Simulation summary

compound	system	theory	remark	mean nearest-neighbour distance of bismuth [Å]	Bi off-centering distance [Å]	mean nearest-neighbour distance at the substitution site in the pristine host [Å]
heavily Bi-doped Si3Ge (P-4m2) with 1.56% substitution on the Ge sublattice (1.9×10²⁰ cm⁻³)	chemically ordered alloy, ordered neutral dopants, lattice constants fixed at pristine r2SCAN values, dopant site symmetry -42m	r²SCAN	not checked against measurements	2.634	0.00	2.396